| compound | symmetry | method | ΔH<sub>f</sub> [eV/atom] | experiment |
|---|---|---|---|---|
| Mg2Zn2(NH2)3F5 | P1 | HSE06 | -1.57 | - |
| Na3Dy4BiCu24O32 | Im-3 | r²SCAN+U | -1.35 | - |
| cubic Ba<sub>2</sub>InVO<sub>6</sub> | Fm-3m, #225 | r²SCAN | -2.70 | - |
| triclinic W(NH<sub>3</sub>)O<sub>3</sub> | P1, #1 | r²SCAN+rVV10 | -1.40 | - |
| rhombohedral Nb<sub>7</sub>In<sub>2</sub>C<sub>6</sub> | R-3m, #166 | r²SCAN | -0.59 | - |
| α-PtO<sub>2</sub> | P-3m1, #164 | optB86b-vdW | -0.58 | PtO2 (phase not stated): formation enthalpy -133.3 kJ/mol, or -0.4605 eV/atom |
| monoclinic Er<sub>2</sub>SiO<sub>5</sub> | C2/c, #15 | r²SCAN | -3.66 | - |
| trigonal TiRh<sub>2</sub>Ga<sub>2</sub> | P-3m1, #164 | r²SCAN | -0.67 | - |
| triclinic NaNbO<sub>3</sub> | P-1, #2 | r²SCAN | -2.69 | NaNbO3 (orthorhombic, Pbcm): formation enthalpy -1287 kJ/mol (298 K) |
| cubic Ca<sub>2</sub>Pt<sub>2</sub>O<sub>7</sub> | Fd-3m, #227 | r²SCAN | -1.59 | - |
| Zn2TiON2 | P63mc | HSE06 | -1.16 | - |
| SrPbTe2 | P-3m1 | r²SCAN+rVV10 | -1.25 | - |
| tetragonal CsAl<sub>6</sub>O<sub>2</sub>N<sub>5</sub> | I-42m, #121 | r²SCAN+rVV10 | -1.90 | - |
| cubic RaBiO<sub>3</sub> | Pm-3m, #221 | r²SCAN+rVV10 | -2.02 | - |
| tetragonal NaAlGeTe<sub>4</sub> | I-4, #82 | r²SCAN+rVV10 | -0.45 | - |
| GeO2 | C2/c | HSE06 | -1.65 | GeO2 (phase not stated): formation enthalpy -580 kJ/mol (298 K) |